At the DFT-LDA level, monoclinic Ga₆P₃Sb₂As [Cm, No. 8] shows an energy of mixing from Ga2PAs and Ga2PSb in the Cm structure of 2.617 meV/atom.